Fe3Pd8 (I4/mmm), (107) surface by r2SCAN → surface energy 1.76 J/m²
PrZnSbO (#129), (102) facet by r²SCAN+rVV10 → surface energy 0.75 J/m²